ωB97M-V/SMD//B3LYP-D4 run on second intermediate in the aqueous cleavage of the Si-N bond of Si(NH2)2F-NHSiH3 (a cluster model of silicon nitride) by water, 2 further explicit waters, in pure water, associative path; at this point: adduct finished: Si-N Wiberg bond order (bond to the leaving group) = 0.74, IAO partial charge of the central Si = 1.81 e, IAO charge on the leaving N = -1.19 e, Si-O Wiberg bond order (new bond) = 0.70